Calculated properties

compound, space group, system, method, N(E) within ~0.4 eV of EF [states/eV per atom]
pentamolybdenum trisilicide, C2/c, "magnesium-for-molybdenum substitution (15-fold site), sublattice concentration 1/20", rev-vdW-DF2, 0.611